Simulation summary

Q: What does DFT-r2SCAN give for rubidium metatitanate (Cmcm, no. 63)?
A: The high-frequency dielectric constant ε∞ is 3.22, the min ω_opt(Γ) is 74 cm^-1 and the highest zone-centre vibrational frequency including the LO shift is 831 cm^-1.

Task: estimate the r2SCAN+rVV10 with independent particles and HSE06's gap result for the yttrium platinum iodide Y6PtI10 (P-1, no. 2).
Answer: IPA optical dielectric constant 7.04 and maximum theoretical power conversion efficiency (PCE) of a solar absorber layer 500 nm thick 28.0 %

Task: estimate the DFT-r2SCAN result for LiCu2Ge (Fm-3m).
Answer: electrical resistivity of a square nanowire 8 nm wide at 300 K (r2SCAN) 19.3 μΩ cm

Task: estimate the DFT-r2SCAN result for MgPd6BBi (P42/mmc).
Answer: magnetization M 0.00 Bohr magnetons per atom

Task: estimate the DFT-PBE result for the hafnium iridium arsenide HfIrAs (P6_3mc, no. 186).
Answer: magnetization M 0.00 Bohr magnetons per atom

Task: estimate the DFT-r2SCAN result for B2 LuAu.
Answer: r2SCAN plasma frequency 6.23 eV, electrical resistivity of a square nanowire 8 nm wide at 300 K (r2SCAN) 25.7 μΩ cm, phonon-limited resistivity at 77 K from the Ziman formula (r2SCAN) 4.26 μΩ cm, phonon-limited temperature coefficient of resistivity α (r2SCAN, 300 K) 0.34 % per K, Drude scattering time τ at 300 K 6.9 fs and r2SCAN electrical resistivity anisotropy ratio (max/min) 1

Task: estimate the DFT-r2SCAN result for the niobium molybdenum telluride NbMoTe (P4/nmm, no. 129) (wavelength: 633, thickness: 10).
Answer: CIELAB chroma 4, solar absorptance of a flat surface 43 %, visible light transmittance of a film 10 nm thick 20 %, bandwidth of hyperbolic dispersion 0.06 eV and polarization contrast in reflectance at 633 nm 8 points

Q: What does r2SCAN+rVV10, for the best-conducting or the mean polarisation give for CsLuI3 (P63/mmc)?
A: The photon energy at which the interband ε2 reaches 1 for the best-conducting or the mean polarization is 0.48 eV and the lowest plasmon energy for the most conductive or the average polarisation is 1.65 eV.